[GW (G0W0 from HSE06)] Mg2ZnO3 (No. 9): theoretical band gap = 5.2 eV
[rev-vdW-DF2] Sc2HfAlC (P4/mmm): theoretical band gap = 0.0 eV